DFT results

DFT (r2SCAN) run on EuPdSi (P213, no. 198) finished: nearest neighbours (Pd–Si) = 2.33 Å, nearest neighbours (Eu–Pd) = 3.22 Å
r2SCAN+rVV10 run on K2HgReCl8 (P2/m, no. 10) finished: nearest neighbours (Hg–Cl) = 2.34 Å, nearest neighbours (Re–Cl) = 2.35 Å, nearest neighbours (K–Cl) = 3.00 Å
DFT (r2SCAN) run on Y6Ge3SeS2 (C2/m) finished: nearest neighbours (Y–Ge) = 2.84 Å, nearest neighbours (Y–S) = 2.89 Å, nearest neighbours (Y–Se) = 2.94 Å
DFT (r2SCAN) run on SrEu2Ti2O7 (I4/mmm, no. 139) finished: nearest neighbours (Ti–O) = 1.95 Å, nearest neighbours (Eu–O) = 2.38 Å, nearest neighbours (Sr–O) = 2.76 Å
DFT (r2SCAN) run on Ru4PdAl5 (P4/mmm) finished: nearest neighbours (Ru–Al) = 2.52 Å, nearest neighbours (Pd–Al) = 2.67 Å
DFT (r2SCAN) run on Li4InRh3O8 (R-3m, no. 166) finished: nearest neighbours (Rh–O) = 2.07 Å, nearest neighbours (Li–O) = 2.12 Å, nearest neighbours (In–O) = 2.16 Å
DFT (r2SCAN) run on CsBa2(N3)5 (Pnma, no. 62) finished: nearest neighbours (N–N) = 1.17 Å, nearest neighbours (Ba–N) = 2.83 Å, nearest neighbours (Cs–N) = 3.15 Å
DFT (r2SCAN) run on NiRuZnGe (Pmmm, no. 47) finished: nearest neighbours (Ni–Zn) = 2.53 Å, nearest neighbours (Ru–Ge) = 2.53 Å
r2SCAN+rVV10 run on MgGeTe2 (R-3m, no. 166) finished: nearest neighbours (Mg–Te) = 2.97 Å, nearest neighbours (Ge–Te) = 2.99 Å
DFT (r2SCAN) run on YbNi4B (P6/mmm, no. 191) finished: nearest neighbours (Ni–B) = 2.01 Å, nearest neighbours (Ni–Ni) = 2.45 Å, nearest neighbours (Yb–Ni) = 2.85 Å
DFT (r2SCAN) run on Li3PdPu2Se6 (C2/m, no. 12) finished: nearest neighbours (Pd–Se) = 2.54 Å, nearest neighbours (Li–Se) = 2.71 Å, nearest neighbours (Pu–Se) = 2.89 Å
r2SCAN+rVV10 run on CsLuS2 (P63/mmc, no. 194) finished: nearest neighbours (Lu–S) = 2.71 Å, nearest neighbours (Cs–S) = 3.43 Å
DFT (r2SCAN) run on CaLaAg4 (Imm2, no. 44) finished: nearest neighbours (Ag–Ag) = 2.76 Å, nearest neighbours (La–Ag) = 3.24 Å, nearest neighbours (Ca–Ag) = 3.25 Å
r2SCAN+rVV10 run on LiTl2PS4 (Fddd) finished: nearest neighbours (P–S) = 2.05 Å, nearest neighbours (Li–S) = 2.38 Å, nearest neighbours (Tl–S) = 3.22 Å
DFT (r2SCAN) run on LaY15Sc4 (P4/mmm, no. 123) finished: nearest neighbours (Y–Sc) = 3.50 Å, nearest neighbours (Y–Y) = 3.52 Å, nearest neighbours (La–Y) = 3.54 Å
DFT (r2SCAN) run on SrPd8P2 (C2/m, no. 12) finished: nearest neighbours (Pd–P) = 2.26 Å, nearest neighbours (Sr–Pd) = 3.20 Å